First-principles data

r²SCAN on HSE06 geometries run on 3C-silicon carbide in F-43m, cubic, O_C–V_C center, 3C polytype, charge +1, spin 1/2, about Cs symmetry, nucleus: Si with 4 C at 1.88 to 1.89 Å, 3.05 Å from the atom with the most spin, mean of 2 alike finished: Voronoi atomic spin population ρ = 0.014 electrons
r²SCAN-D4//ωB97X-D3(BJ) run on gas-phase dissociation Ir(OMe)3 → Ir(OMe)2 + OCH3 (remark: not checked against measurements; a ground state's spin is unsure) finished: dissociation energy at 0 K = 2.81 eV
ωB97M-V//ωB97X-D3(BJ) run on gaseous AlF2(SMe2), name: (dimethyl sulfide)difluoroaluminium (remark: not checked against measurements) finished: adiabatic IE = 6.01 eV
r2SCAN meta-GGA run on amorphous 3:2:1 indium-gallium-zinc oxide, In atom (neighbours O at 2.03, 2.06, 2.10, 2.21 and 2.30 Å; nearest metal Ga at 3.13 Å; 2.44 Å from the defect) at an O vacancy (charge +1; the missing O was bonded to 3 In; nearest metals In at 2.1 Å, In at 2.4 Å, In at 3.2 Å, In at 3.3 Å and Ga at 3.5 Å) (remark: not checked against measurements; a learned potential made the glass; it may ionize in a larger cell; this method's Ga and In couplings were 30 to 70% too small in two measured radicals; the isotropic part lacks core polarization; this form is never the stable one in HSE06) finished: ¹¹⁵In Fermi contact hyperfine coupling = 542 MHz, principal value of A(¹¹⁵In) with the smallest magnitude = 531 MHz, ¹¹⁵In hyperfine interaction along the principal axis of second-strongest coupling = 533 MHz, principal hyperfine parameter Aii of ¹¹⁵In (largest in magnitude) = 563 MHz
transition-state theory on HSE06//r²SCAN+rVV10 with r²SCAN+rVV10's prefactor run on single Co adatom on bare α-quartz SiO2(0001), closed by siloxane bridges (remark: the same calculation in r2SCAN+rVV10 missed its lab check on barriers; only a scale, as the barrier is under 3 kT) finished: hopping rate per path in the second easiest direction at 100 °C = 2.1e+11 s⁻¹, hopping rate per path in the second easiest direction at 250 °C = 4.7e+11 s⁻¹, hopping rate per path in the second easiest direction at 400 °C = 7.4e+11 s⁻¹
r²SCAN+rVV10 run on polar o-phase (Pca21) ZrO2 (111) film with 5 layers of metal ions and vacuum on both sides, c-axis polarization, 5 H2O added to each side of the slab, in-plane cell area 46 Å² (remark: not checked against measurements) finished: mean metal–ligand bond distance ⟨d⟩ in metal layer 1 numbered from the positive polar face = 2.130 Å, mean metal–ligand bond distance ⟨d⟩ in metal layer 2 numbered from the positive polar face = 2.136 Å, mean metal–ligand bond distance ⟨d⟩ in metal layer 3 numbered from the positive polar face = 2.137 Å, mean metal–ligand bond distance ⟨d⟩ in metal layer 4 numbered from the positive polar face = 2.137 Å, mean metal–ligand bond distance ⟨d⟩ in metal layer 5 numbered from the positive polar face = 2.140 Å
rev-vdW-DF2 run on CHNH2(ads) → CNH2(ads) + H(ads) on CoSi(100) with mixed Co/Si termination (remark: this method missed its lab check) finished: activation energy (Ea) relative to the adsorbed reactant state = 0.91 eV
rev-vdW-DF2 run on otherwise H-terminated Si(110), band of the bend of SiH bonded to Ge and two Si (2 modes per cell) at the reacting site after the step GeH3* → GeH* + H2(g) (at two bonded surface atoms (Ge-GeH3 and Ge-H)), computational cell 1.3 nm² in area (remark: the product may have lower forms) finished: harmonic freq. (intensity-weighted avg.) = 610 cm-1